First-principles data

* diamond cubic Si (Fd-3m), Pd on Si's site, in its lowest form at each charge: hybrid DFT (HSE06) (remark: a charge isn't stable at this strain) E_f(ε) − E_f(0) for charge state q = +2 with E_F at the VBM, biaxial strain ε = -2% in the (001) plane, most favorable orientation 151 meV, E_f(ε) − E_f(0) for charge state q = +2 with E_F at the VBM, biaxial strain ε = +2% in the (001) plane, most favorable orientation 304 meV, formation enthalpy change of the defect in charge state +2 with uniaxial loading along [110] to -1% strain, preferred orientation, Fermi energy at the valence-band edge 143 meV, formation enthalpy change of the defect in charge state +2 with uniaxial loading along [110] to +1% strain, preferred orientation, Fermi energy at the valence-band edge 75 meV
* diamond-cubic germanium (Fd-3m), Hᵢ–N_Ge center, in its lowest form at each charge: hybrid DFT (HSE06) (remark: unreliable, as a carrier is only weakly bound; it may have changed its form) E_f(ε) − E_f(0) for charge state q = -1 with E_F at the VBM, biaxial strain ε = -2% in the (001) plane, most favorable orientation -415 meV
* zinc-blende indium phosphide (F-43m), Pᵢ, in its lowest form at each charge: hybrid DFT (HSE06) (remark: a charge isn't stable at this strain) change in defect formation energy at -2% biaxial strain in the (001) plane, most favorable orientation, charge state 0 128 meV